Computed values

Within DFT-PBEsol, a 2D sheet of MoSTe (remark: doubtful) is found to have an E_vac − E_VBM of 5.43 eV. The (110) surface plane of ordered Sc₀.₅In₀.₅N [#123] (thickness t = 9.1 Å) was studied in DFT-PBE, where its E_vac − E_VBM equals 3.65 eV. A 2D sheet of brucite-type H₂NiO₂ (1 layer thick) was studied in LDA+U, where its E_vac − E_VBM equals 3.40 eV. Within DFT (LDA), the (010) surface plane of Cd₂SnO₄ [#55] (thickness t = 14.9 Å) is found to have an E_vac − E_VBM of 6.18 eV. A 2D sheet of SnGeBi₄Te₈ [#12] (thickness of 2 layers) was studied in vdW-DF-C09, where its E_vac − E_VBM equals 4.99 eV. Within DFT-PBEsol, a sheet of WMo2S4TeSe (remark: doubtful) is found to have an E_vac − E_VBM of 5.30 eV. A sheet of ScVAs2Br2 [Pm] (1 layer) was studied in rev-vdW-DF2 (remark: doubtful), where its E_vac − E_VBM equals 5.68 eV. The (010) surface of Ta2O5 [Cmmm] (12.9 Å film) was studied in PBE0@PBE, where its E_vac − E_VBM equals 7.18 eV. Within HSE06@PBE, a thin film exposing the (112̄0) face of GaAlPSb (~8 Å thick, indexed on the ordered crystal's axes, outermost Sb replaced by N) is found to have an E_vac − E_VBM of 5.69 eV. The (101) surface of TlGaTe2 [I4/mcm] (7.9 Å film) was studied in HSE06@PBE, where its E_vac − E_VBM equals 5.02 eV. Within WC, the (112̄0) surface plane of Si₃GeSn₂ [#156] (slab thickness 8.2 Å, H-passivated) is found to have an E_vac − E_VBM of 4.39 eV. Within hybrid DFT (HSE06), the (110) surface plane of half-Heusler LiCdAs (thickness t = 6.7 Å) is found to have an E_vac − E_VBM of 4.71 eV. The (001) surface plane of ordered Sn₀.₂₅Si₀.₇₅ [#63] (slab thickness 4.0 Å, H-passivated) was studied in HSE06@PBE, where its E_vac − E_VBM equals 5.42 eV. The (112̄0) surface plane of ordered Hg₀.₅Zn₀.₅S [#160] (thickness t = 7.9 Å) was studied in optB86b-vdW, where its E_vac − E_VBM equals 6.02 eV. Within revPBE+D3(BJ), a 2D sheet of InSe [#160] (1 layer thick) is found to have an E_vac − E_VBM of 5.91 eV. Within DFT-PBE, the (100) surface plane of GeSc₂SeTe₃ [#44] (thickness t = 8.6 Å) is found to have an E_vac − E_VBM of 4.55 eV.